trirutile ZnSb$_2$O$_6$(210) surface
functional: r2SCAN meta-GGA
remark: may be polar
surface energy: 1.5 J/m²

FeNi$_2$(031) surface (space group Immm)
functional: r2SCAN meta-GGA
surface energy: 2.2 J/m²